Compound	Space group	System	Theory	Volume [Å³ per atom]
TlLaHgBr6	No. 149	at 1 gigapascals	TM	34.8
cubic Mn2RuSn	No. 216	-1.5% (111) biaxial strain	r²SCAN+rVV10	15.2